DFT results

| crystal | space group | case | theory | remark | result |
|---|---|---|---|---|---|
| BaCdPt2Al | I-4m2 | on the lattice of BaCdPt2In | DFT (r2SCAN) | without LO-TO splitting | highest-frequency Γ mode without LO–TO splitting 190 cm^-1 |
| Cu2CdSiSe4 | I-42m | - | DFT (r2SCAN) | - | lowest Γ-point phonon frequency excluding acoustic modes (imaginary reported as negative) 46.81 cm^-1 |
| Sn2Ge2STeSe2 | Pm | - | DFT-LDA | - | K_0 36 GPa |
| NiCo3Rh2 | C2/m | - | HSE12s | - | volume per atom 13.4 Å^3/atom |
| Pt2RuNb | P4/mmm | - | TM | - | formation energy per atom -0.54 eV atom⁻¹ |
| NdHI2 | P6_3/mmc | +0.75% shear strain between [11-20] and [0001] | r2SCAN+SOC | doubtful: the cells may be in different spin or electronic states, so their differences needn't come from the stated change | max. atomic spin moment m_s 2.688 Bohr magnetons; largest absolute orbital contribution to an atom's magnetic moment 0.595 Bohr magnetons |
| Sc2Se | P63mc | - | r2SCAN+D3(BJ)-ATM | - | near-Fermi-level density of states (DOS, window half-width ≈ 0.2 eV) 1.046 states/eV per atom |
| wurtzite-stannite Cu2MnSiS4 | - | - | PET-OMat-S (machine-learned potential) | - | ω_max(Γ) of the simulation cell 495.3 cm^-1 |